Simulation summary

| Crystal | Symmetry | Case | Functional | Remark | Result |
|---|---|---|---|---|---|
| wurtzite AlN with 16.7% Mg and 16.7% Zr on the cation sublattice | - | (0001) film, biaxial strain ε = -2%, one Al32Mg8Zr8N48 quasirandom cell, lowest-lying unconstrained +P to −P path found, 48 f.u. | r2SCAN+rVV10 | - | average volume per cation in the transition-state structure 23.01 Å^3; c/a (TS) 1.656; calculated electronic band gap (at the transition state) 2.42 eV |
| Ti(0001) (clean surface) | - | Mo atom (in C4MoO4; bonded to 4 C, and to 2 Ti of the surface) of reacted Mo(CO)6 (split into C4MoO4 (on Ti), C (on Ti), O (on Ti) and CO (on Ti)), surface coverage 0.84 nm⁻² | RPBE ΔSCF on r2SCAN+rVV10 geometries | its lab check passed, but had no case like this; its calibration, in a metal, may not carry over; other products may be lower; less sure for a transition metal in a compound | BE(Mo 3d5/2) relative to the Fermi edge with single-line experimental calibration 227.81 eV |
| amorphous In-Ga-Zn oxide (In:Ga:Zn = 2:1:2) | - | O atom (bonded to 2 In and 2 Zn at 1.96 to 2.25 Å), defect-free, quenched sample 7 | r2SCAN with semicore states | such values missed their lab check; a learned potential made the glass | ¹⁷O quadrupolar coupling constant C_Q 1.37 MHz |
| unmodified silver (111) | - | ordered monolayer of the sulfonic acid C6H6O3S (R-SO3H → RSO3* + ½ H2, R = phenyl), grafting density 4.63 molecules/nm², 2 per simulation cell | optB88-vdW on rev-vdW-DF2 geometries | this kind of calculation missed its lab check; such changes were mostly too negative; noisy by about 0.05 eV | work function shift ΔΦ on coating -1.09 eV |
| otherwise H-covered Si(110) | - | reaction Cl* + H* → HCl(g) (recombinative desorption) at two top atoms that face each other across a trough (Si-Cl and Ge-H), 1.25 nm² cell | r2SCAN+rVV10 | not checked against measurements | net reaction energy to the desorbed, separated products 2.84 eV; pre-desorption reaction energy (to adsorbed products) 2.62 eV; E_des of the gaseous product 0.22 eV |
| reduction half-reaction of [PtCl2(OH)4]²⁻ in aqueous solution, [PtCl2(OH)4]²⁻ + 2 H⁺ + 2 e⁻ → [PtCl2(OH)2]²⁻ + 2 H2O | - | - | PBE0-D3(BJ)/SMD//B3LYP-D4 with no outer waters | the same calculation in ωB97M-V/SMD missed its lab check; the method's mean absolute error on like measurements is 0.38 V | standard reduction potential vs. SHE 1.03 V |
| amorphous Ga-Zn-O with Ga:Zn = 1:1 | - | O atom (bonded to 2 Ga and 2 Zn; 2.74 Å from the defect) at an O vacancy holding two H (charge 0; as two H on metals; the missing O was bonded to 2 Ga and 1 Zn; nearest metals Ga at 1.8 Å, Ga at 2.1 Å, Zn at 2.1 Å, Ga at 3.5 Å and Zn at 3.7 Å) | HSE06 on r2SCAN geometries | such values missed their lab check; a learned potential made the glass | ¹⁷O quadrupolar coupling constant C_Q 2.80 MHz |
| HCO adsorbed on the Ru(10-15) surface precovered with 8.9 × 10^14 CO/cm² | - | lateral cell area: 1.35 nm² | rev-vdW-DF2 | the layer rearranges into a higher form than its reference, and a lower one may exist; the search may have missed a lower arrangement of the layer | shortest C-Ru distance (adsorbate C, surface Ru) 2.08 Å; shortest H-Ru distance (adsorbate H, surface Ru) 1.89 Å; shortest O-Ru distance (adsorbate O, surface Ru) 2.16 Å; intramolecular C–H bond length of the adsorbed species 1.19 Å; intramolecular C–O bond length of the adsorbed species 1.35 Å |
| gaseous TaO(OH)2 | - | name: dihydroxooxotantalum | G0W0@ωB97X-D3(BJ)//ωB97X-D3(BJ) | not checked against measurements | negative of the energy of occupied level 1 relative to vacuum, counted from the highest, degenerate levels grouped 8.2 eV; negative of the energy of occupied level 2 relative to vacuum, counted from the highest, degenerate levels grouped 11.7 eV; negative of the energy of occupied level 3 relative to vacuum, counted from the highest, degenerate levels grouped 11.8 eV; negative of the energy of occupied level 4 relative to vacuum, counted from the highest, degenerate levels grouped 12.5 eV; negative of the energy of occupied level 5 relative to vacuum, counted from the highest, degenerate levels grouped 12.8 eV; negative of the energy of occupied level 6 relative to vacuum, counted from the highest, degenerate levels grouped 13.1 eV |
| a free-standing (0001) film of 7 cation layers cut from wurtzite (P63mc) AlN | - | 2×2 cell, with 3 × (OH⁻ added on the positive face and H⁺ added on the negative face), doped with 1 Y for Al per 33 Å² cell, dopants in the outermost cation layer at the polarization's positive face | LDA on r2SCAN+rVV10 geometries | the same calculation in r2SCAN+rVV10 missed its lab check; includes a lasting rearrangement of the host | E_seg (vs. film center, negative = favorable) -3.305 eV per Y |
| amorphous In-Zn-O with In:Zn = 1:5 | - | Zn atom (bonded to 4 O; 2.68 Å from the defect) at interstitial H (charge +1; as a hydroxyl; nearest metals Zn at 2.3 Å, Zn at 2.4 Å, Zn at 2.6 Å, Zn at 2.7 Å and Zn at 2.8 Å) | r2SCAN | not checked against measurements; a learned potential made the glass; includes a lasting rearrangement of the glass; without the cell's charged background, about 0.2 eV higher per unit of positive charge; with the core hole its sign may differ | ΔEB(Zn 1s, initial state) with respect to the pristine-film Zn average -0.12 eV; Zn 1s BE shift (initial state only, same atom, defective minus pristine) -0.19 eV |
| zircon-type ZrSiO4 | - | Si-site In | r2SCAN | - | unpaired electron number in the q = +3 state 0.0; unpaired electron number in the q = +2 state 1; unpaired electron number in the q = +1 state 0.0; unpaired electron number in the q = -1 state 0.0; unpaired electron number in the q = -3 state 0.0 |
| monoclinic HfO2 | P2_1/c | Hf-site Y next to interstitial H, charge +1, spin 1/2, about C1 symmetry, nucleus: O with 3 Hf at 2.05 to 2.14 Å, 2.68 Å from the atom with the most spin | DD-PBE0 on HSE06 geometries | - | ¹⁷O isotropic hyperfine coupling constant -1.92 MHz; uniaxial hyperfine constant b of the oxygen-17 nucleus (A∥ = a + 2b) -4.41 MHz; electric quadrupole interaction constant eQV_zz/h of O-17 -0.53 MHz; spin density integrated over the atom's Voronoi cell 0.023 electrons |
| WC | P-6m2 | interstitial P, ground-state site, kick-out geometry with P on the C site, P neighbors: 6 W and 9 C, matrix C shifted off-lattice | r2SCAN | - | smallest ħω of the three localized P modes in a rigid host lattice 59 meV; second-lowest of the three local vibrational mode energies of P (host atoms fixed) 62 meV; vibrational quantum hν of P in a rigid host (stiffest of three modes) 64 meV |
| amorphous In-Ga-O with In:Ga = 3:1 | - | O atom (bonded to 4 In; 2.73 Å from the defect) at an O vacancy (charge 0; the missing O was bonded to 3 In and 1 Ga; nearest metals In at 1.8 Å, In at 2.0 Å, Ga at 2.1 Å, In at 2.7 Å and Ga at 3.7 Å) | LAK on r2SCAN geometries | such values missed their lab check; a learned potential made the glass; it may ionize in a larger cell | ¹⁷O quadrupolar coupling constant C_Q 6.29 MHz |
| HfZrO4 | Pc | Si on Hf's site next to a vacancy of O, polar orthorhombic phase, Hf and Zr in alternate (001) planes, charge -1, spin 1/2, on the O site with 2 Hf and 1 Zr at a mean 2.11 Å, about C1 symmetry, nucleus: Hf with 6 O at 2.01 to 2.28 Å, 3.29 Å from the atom with the most spin | PBEsol on HSE06 geometries | the isotropic part lacks core polarization | isotropic hyperfine coupling constant of ¹⁷⁷Hf 22.5 MHz; dipolar ¹⁷⁷Hf hyperfine coupling constant T (A∥ = a_iso + 2T) 2.74 MHz |